Task: estimate the r2SCAN with hybrid band edges result for amorphous Hf0.9Al0.1O1.67N0.19/GaN (remark: a learned potential made the glass; this method failed a lab check: barrier for electrons).
Answer: electron barrier 1.583 eV

Q: What does r2SCAN+rVV10 with HSE06 band edges give for tetragonal MnPt(001) deposited on cubic MgO(100) (remark: this method failed a lab check: a barrier's change between two metals on one substrate)?
A: The electron barrier is 1.51 eV and the hole barrier is 5.19 eV.

Task: estimate the r2SCAN with HSE06 band edges result for the Ta2B/AlGaN2(0001) interface (remark: this method failed its lab check).
Answer: electron barrier 1.19 eV and hole barrier 2.99 eV

Q: What does r2SCAN with HSE06 band edges give for the ScPd2Ga/α-Ga2O3(0001) interface (remark: this method failed its lab check)?
A: The electron barrier is 0.30 eV and the hole barrier is 4.32 eV.

Q: What does r2SCAN+rVV10 with HSE06 band edges give for orthorhombic Pd3S(110) deposited on orthorhombic Ag2GeO3(011) (remark: this method failed a lab check: a barrier's change between two metals on one substrate)?
A: The electron barrier is 0.35 eV and the hole barrier is 0.88 eV.

Task: estimate the r2SCAN+rVV10 with HSE06 band edges result for cubic BaMoO3(100) deposited on cubic InAs(100) (remark: this method failed a lab check: a barrier's change between two metals on one substrate).
Answer: electron barrier -0.29 eV and hole barrier 0.58 eV

Q: What does r2SCAN with HSE06 band edges give for the PtSi/Si(100) interface, with Au segregated at the interface (remark: this method failed its lab check)?
A: The electron barrier is 0.80 eV and the hole barrier is 0.32 eV.

Q: What does r2SCAN with HSE06 band edges give for the Al/GaAs(100) interface (remark: this method failed a lab check: a barrier's change between two contacts on one III–V crystal; this method failed a lab check: a barrier's change between two nitrides or other such compounds on Si or Ge)?
A: The electron barrier is 0.59 eV and the hole barrier is 0.64 eV.
In experiments on Al on GaAs, the Schottky barrier for electrons is 0.79 eV (single crystal, film, (100) face, Al deposited in situ on MBE-grown surface, I-V) and the Schottky barrier for holes is 0.61 eV (thick diode, I-V).

Q: What does r2SCAN+rVV10 with HSE06 band edges give for WS2 monolayer on a Ca2N electrode (remark: this method failed a lab check: a barrier's change between two contacts, against spectra)?
A: The electron barrier is 0.44 eV and the hole barrier is 1.627 eV.

Q: What does r2SCAN with HSE06 band edges give for the TiPdGe/AlGaN2(0001) interface (remark: this method failed its lab check)?
A: The electron barrier is 1.06 eV and the hole barrier is 3.12 eV.

Task: estimate the r2SCAN with hybrid band edges result for amorphous Ti0.6Zn0.4O1.6/GaN (remark: a learned potential made the glass; this method failed a lab check: barrier for electrons).
Answer: electron barrier 0.916 eV

Q: What does r2SCAN+rVV10 with HSE06 band edges give for Sb2Te3 monolayer on a Rh(110) electrode (remark: the sheet didn't stay whole; this method failed a lab check: a barrier's change between two contacts, against spectra)?
A: The electron barrier is -0.132 eV and the hole barrier is 0.866 eV.

Q: What does r2SCAN+rVV10 with HSE06 band edges give for cubic Ta3Al2C(110) deposited on cubic Mg2Sn(110) (remark: this method failed a lab check: a barrier's change between two metals on one substrate)?
A: The electron barrier is 0.22 eV and the hole barrier is -0.18 eV.

Task: estimate the r2SCAN+rVV10 with HSE06 band edges result for orthorhombic ZrGe2(021) deposited on tetragonal LaOF(100) (remark: this method failed a lab check: a barrier's change between two metals on one substrate).
Answer: electron barrier 3.22 eV and hole barrier 3.17 eV

Q: What does r2SCAN+rVV10 with HSE06 band edges give for I4/mmm TiGa3(101) on I4/mmm Sr4P2O(001) (remark: this method failed a lab check: a barrier's change between two metals on one substrate)?
A: The electron barrier is 0.46 eV and the hole barrier is 1.44 eV.

Q: What does r2SCAN+rVV10 with HSE06 band edges give for hexagonal Ti5Si3(10-11) deposited on orthorhombic Ba2ZnBi2(011) (remark: this method failed a lab check: a barrier's change between two metals on one substrate)?
A: The electron barrier is 0.13 eV and the hole barrier is -0.10 eV.